Calculated properties

Within r2SCAN meta-GGA, Sr2CeO4 (space group Pbam) is found to have a formation energy of -3.33 eV/atom.
NaLiGa$_2$Te$_4$ (space group C2/c) was studied in r2SCAN+rVV10, where its formation energy equals -0.64 eV/atom.